compound & system & functional & work function [eV] \\
\hline
AlGa₂Ni₂ & slab model of the (112̄0) surface, about 8 Å thick (on the ordered crystal's own axes), with Sn for the outermost Al & MS-B86bl & 4.55 \\